Within HSEsol, KNa2Bi (space group Fm-3m, #225) is found to have an E_f of -0.47 eV/atom.
Within r2SCAN, ReNi9Ga2 (space group P4/mmm, #123) is found to have an E_f of -0.17 eV/atom.